Simulation summary

bare Ru(0001) surface, pentakis(dimethylamido)tantalum adsorbed, 1.01 nm² cell / transition-state theory on rev-vdW-DF2//r²SCAN+rVV10 (remark: this method missed its lab check on desorption) / Arrhenius activation energy of molecular desorption at 250 °C: 1.70 eV / decadic logarithm of the molecular desorption rate constant in s⁻¹ at 150 °C: 2.9 / decadic logarithm of the molecular desorption rate constant in s⁻¹ at 250 °C: 6.8 / decadic logarithm of the molecular desorption rate constant in s⁻¹ at 350 °C: 9.4 / decadic logarithm of the molecular desorption rate constant in s⁻¹ at 450 °C: 11.2
amorphous SiO2 with 4.1 OH per 100 Å² of surface, Mo(C6H6)2 adsorbed on a full inhibitor layer of acetic acid (bound by AcOH + OH* → C2H3O2* + H2O; 3.4 per nm²), 1.45 nm² cell / transition-state theory on rev-vdW-DF2//r²SCAN+rVV10 (remark: not checked against measurements; a structure isn't fully relaxed; one patch of a glass that a learned potential made; the slab has a lower form; with estimated vibrations) / Arrhenius activation energy of molecular desorption at 250 °C: 0.51 eV / decadic logarithm of the molecular desorption rate constant in s⁻¹ at 150 °C: 10.3 / decadic logarithm of the molecular desorption rate constant in s⁻¹ at 250 °C: 11.5 / decadic logarithm of the molecular desorption rate constant in s⁻¹ at 350 °C: 12.3
clean TiN(100) surface, trimethylindium adsorbed, 1.16 nm² cell / transition-state theory on r²SCAN+rVV10 (remark: not checked against measurements) / Arrhenius activation energy of molecular desorption at 250 °C: 1.39 eV / log10 of the attempt frequency for molecular desorption in s⁻¹ at 250 °C: 18.1 / decadic logarithm of the molecular desorption rate constant in s⁻¹ at 150 °C: 1.6 / decadic logarithm of the molecular desorption rate constant in s⁻¹ at 250 °C: 4.8 / decadic logarithm of the molecular desorption rate constant in s⁻¹ at 350 °C: 6.9 / decadic logarithm of the molecular desorption rate constant in s⁻¹ at 450 °C: 8.4
bare W(110) surface, HfI4 adsorbed, 1.13 nm² cell / transition-state theory on rev-vdW-DF2//r²SCAN+rVV10 (remark: this method missed its lab check on desorption) / Arrhenius activation energy of molecular desorption at 250 °C: 4.81 eV / decadic logarithm of the molecular desorption rate constant in s⁻¹ at 150 °C: -39.4 / decadic logarithm of the molecular desorption rate constant in s⁻¹ at 250 °C: -28.4 / decadic logarithm of the molecular desorption rate constant in s⁻¹ at 350 °C: -21.0 / decadic logarithm of the molecular desorption rate constant in s⁻¹ at 450 °C: -15.6